wurtzite GaN (P63mc), Ca on Ga's site next to S on N's site, charge 0, C3v symmetry, local vibrational mode: the 2nd highest of 2, mainly a stretch of Ga-S, degenerate, in a phonon gap
functional: HSE06 at r2SCAN's lattice
remark: its lab check passed, but had no case like this
harmonic wavenumber: 410 cm-1

in-plane S diffusion at the Rh(111)/TiN(111) coincidence interface (Ti-terminated TiN), matched at 16:13 surface cells, rotated by 13.9°, TiN strained by -0.4% and -0.4%
functional: PBEsol
remark: the same calculation in r2SCAN missed its lab check; an idealized interface
segregation energy from its most stable site in bulk Rh (negative if bound): -0.85 eV